DFT results

An In atom (bonded to 6 O at 2.06 to 2.34 Å) in InGaZnO₄ in a low-density amorphous state at 5.24 g/cm³ (quenched sample no. 3, free of defects) was studied in r2SCAN (remark: such values missed their lab check, which had only other elements; a learned potential made the glass; the sign means little, as η is near 1), where its ¹¹⁵In NQCC (C_Q) equals 236 MHz and its η (EFG) equals 0.94.